Simulation summary

bare Ru(0001) slab, reaction Ru(EtCp)2 → C14H17Ru* + H* (by C-H scission; Ru(EtCp)2 = bis(ethylcyclopentadienyl)ruthenium) at a full inhibitor layer of benzotriazole (bound by benzotriazole → C6H5N3*; 1.9 per nm²), less one molecule per cell,, at a gas pressure of 10 Pa, in a 1.57 nm² simulation cell; transition-state theory on rev-vdW-DF2//r2SCAN+rVV10 (remark: not checked against measurements; with estimated vibrations); Arrhenius activation energy of the reaction from the adsorbed state (250 °C): 0.09 eV; log10 of the rate constant of the reaction from the adsorbed state in s⁻¹ (250 °C): 12.2; log10 of the reverse rate constant in s⁻¹ (250 °C): 6.9; log10 of the reaction probability per collision (250 °C): 0.0
SiO$_2$ on biaxially strained Si$_{0.75}$Ge$_{0.25}$(001) (in-plane lattice constant of Si), Si dangling bond (backed by two Si and one Ge, a model of the Pb1 centre) near the interface, 1.0 Å into the Si0.75Ge0.25 from interface 1, total charge 0, reaction: Si-H + H′2 → Si-H′ + HH′; HISS (remark: one path at one site in one model; the same calculation in HSE06 missed its lab check); forward barrier: 2.81 eV; reverse barrier: 2.93 eV; reaction energy (final less initial state): -0.11 eV
amorphous-phase InGaZnO$_4$, 96 O atoms, pristine, quenched model 8; r2SCAN (remark: not checked against measurements; a learned potential made the glass); mean initial-state O 1s binding-energy shift (of the 10 bonded to 2 Ga and 1 Zn, relative to the mean of all): 0.11 eV; mean initial-state O 1s binding-energy shift (of the 4 bonded to 1 Ga and 2 Zn, relative to the mean of all): -0.51 eV; mean initial-state O 1s binding-energy shift (of the 3 bonded to 1 Ga and 3 Zn, relative to the mean of all): 0.42 eV; mean initial-state O 1s binding-energy shift (of the 12 bonded to 2 In and 1 Ga, relative to the mean of all): -0.27 eV; mean initial-state O 1s binding-energy shift (of the 4 bonded to 2 In and 2 Ga, relative to the mean of all): 0.21 eV; mean initial-state O 1s binding-energy shift (of the 3 bonded to 2 In, 1 Ga and 1 Zn, relative to the mean of all): 0.33 eV
zinc-blende Si$_{0.5}$Ge$_{0.5}$, fluorine at an interstitial site, an ordered alloy, charge -1, C3v symmetry, local vibrational mode: the 2nd highest of 3, in a phonon gap; PBEsol at r2SCAN's lattice (remark: its lab check passed, but had no case like this; the cell may be too small; may depend on the cell's size and k-points); harmonic wavenumber: 262 cm-1
a-Al$_2$O$_3$-coated a-SiO$_2$, O atom (bonded to 1 Si at 1.64 Å and 1 Al at 1.68 Å with an angle of 129°; 3.5 Å from the defect's centre; 0.7 Å into the amorphous SiO2 from the interface) at interstitial H (charge +1; 1.5 Å into the amorphous SiO2 from the interface) in a stack; r2SCAN ΔSCF on HSE06 geometries (remark: atoms' shifts narrowly missed their lab check; one small model of the interface; includes a wider rearrangement of the stack; not converged with the cell's size); core-level O 1s binding-energy shift (relative to the same atom without the defect): 0.06 eV
rutile titanium dioxide, oxygen vacancy, charge +1, spin 1/2, about Cs symmetry, nucleus: O with 3 Ti at 1.87 to 2.00 Å, 2.0 Å from the atom with the most spin; HSE06 (remark: the defect's images may have set the spin's place; its structure isn't quite that of the measured centre; the sign means little, as η is near 1); quadrupole coupling eQVzz/h of ¹⁷O: -1.30 MHz; field-gradient asymmetry η: 0.98
gas-phase reaction between MoO$_2$Br$_2$ and SiH$_2$ yielding the insertion product MoO$_2$(SiH$_2$Br)Br; ωB97X-D3(BJ); Mo-Br distance (reacting bond in the first reactant): 2.38 Å; Mo-Br Mayer bond order (reacting bond in the first reactant): 1.03; Hirshfeld charge on the Mo in the first reactant: 0.83 e
lone W adatom on stepped Pt(111) at the B step (triangular microfacet); transition-state theory on r2SCAN+rVV10 with PBEsol's prefactor (remark: this method missed its lab check on barriers; the adatom is metastable, as it's lower once it enters or rearranges the surface; the slab's magnetism may be an artefact; the prefactor is assumed, and may be tenfold off); rate per path of hopping along the step's foot (25 °C): 110 s⁻¹; rate per path of hopping along the step's foot (100 °C): 14000 s⁻¹; rate per path of hopping along the step's foot (250 °C): 3.9e+06 s⁻¹; rate per path of hopping along the step's foot (400 °C): 8.5e+07 s⁻¹